Compound & System & Functional & Remark & Bader charge on the attacked C atom [e] & Bader charge of the double bond's other C [e] & Bader charge q of the O from the incoming molecule [e] & Atoms-in-molecules (AIM) net charge of the transferred hydrogen [e] \\
\hline
C$_{96}$H$_{54}$ model of a-C:H at 36 at% H & reaction C=C + H2O → C(OH)-CH of one molecule with one C=C bond, at one 1.34 Å bond picked for a low transition state, with the attacked C bonded to 3 C, and the double bond's other C to 1 H and 2 C at angles of 116° and 128° to the bond, in the product & r2SCAN+rVV10 & the glass is a bond-switching model & 0.49 & -0.01 & -1.14 & 0.02 \\